compound	space group	system	method	Al K-edge energy at the first inflection point (full core hole) [eV]	photon energy of the first Al K-edge NEXAFS peak (FCH) [eV]	absorption cross-section at the first Al K-edge peak with a full core hole [Mb]	photon energy of the most intense Al 1s NEXAFS resonance with a full core hole [eV]
Ag₂Cd₂GaAlTe₃Se₃	P1	element: Al, hole: whole	r2SCAN, with a whole hole	1562.5	1563.1	0.410	1563.1